Calculated properties

V₂Se₃S (P-6m2)
functional: r2SCAN+rVV10
magnetisation: 0.002 T
spin polarisation at Fermi level: 18 %

CoPt₃ (Imm2)
functional: DFT-r2SCAN
magnetisation: 0.67 T
spin polarisation at Fermi level: -42 %
expt.: CoPt3 (Pm-3m): saturation magnetisation 0.377 T